the reaction Cu(acac)2* → Cu(acac)* + acac* on Al-terminated θ-CuAl2(001) precovered with 1.6 CH3CH(CH2)CH3 per nm² (1.83 nm² cell, acac: acetylacetonate) was studied in harmonic transition-state theory on optB88-vdW//rev-vdW-DF2 (remark: the same calculation in rev-vdW-DF2 missed its lab check on clean surfaces' barriers; a bond is so stretched that an adsorbate may be little more than its pieces; the layer rearranges into a lower form than its reference; a pose with a barely broken bond is lower; an adsorbed state may be short-lived; it may split as it lands; the surface itself rearranges; counts from the reactant's rearranged layer; no saddle, as the path falls straight to the products; may be too fast, as any rise to the separated fragments isn't counted), where its lg(k_fwd/s⁻¹) at 200 °C equals 13.0, its lg(k_fwd/s⁻¹) at 300 °C equals 13.1 and its lg(k_fwd/s⁻¹) at 400 °C equals 13.1.
the gas-phase dissociative ionization e⁻ + Nb(NtBu)F3 → Nb(NtBu)F2 + F⁺ + 2 e⁻ was studied in B2GP-PLYP-D3(BJ)//ωB97X-D3(BJ) (remark: not checked against measurements), where its minimum energy thermochemically required for the reaction at 0 K equals 23.58 eV.